First-principles data

Calculations on V6NiPd (Pm-3) with DFT-r2SCAN yield an Im ε_inter at ħω = 0.5 eV of 123, an Im ε_inter at ħω = 0.75 eV of 79, an Im ε_inter at ħω = 1 eV of 63, an Im ε_inter at ħω = 1.25 eV of 59, an Im ε_inter at ħω = 1.5 eV of 51 and an Im ε_inter at ħω = 2 eV of 37.
With r2SCAN+rVV10, we obtain for C10H18CaCl2F2N2O4 (P21) an E above hull of 206 meV atom⁻¹, a cohesive energy per atom of 4.45 eV per atom and a density ρ of 1.51 g cm⁻³.
Calculations on LiNb3O8 (Cm) with r2SCAN shifted to the HSE06 gap yield a direct absorption edge (α = 1 μm⁻¹) of 4.28 eV, a calculated energy difference ΔE (absorption onset minus band gap) of 0.44 eV, a direct absorption edge (α = 10 μm⁻¹) of 4.71 eV, a coefficient of direct absorption for 589 nm light of 0.00 per μm and an ideal PCE at 0.5 μm absorber thickness (direct transitions only) of 0.0 %.
With DFT-r2SCAN, we obtain for MgCoNiAl (F-43m) a calculated band-gap energy of 0.0 eV.